First-principles data

Formula & Functional & Remark & Activation energy of diffusion, E_a, with any defect formation energy included [eV] \\
\hline
Nb diffusion in Ru (bulk) & DFT-r2SCAN & this method missed its lab check & 5.05 \\